First-principles data

- baddeleyite-type hafnium oxide, P substitutional on Hf (P_Hf), net spin moment: 0 μB for charge +1, 1 μB for charge 0, metastable defect configuration for charge +1: HSE (remark: one charge is never the lowest (negative U); such energies were too low in their lab check) Franck-Condon photoionization energy for electron release from charge 0 5.23 eV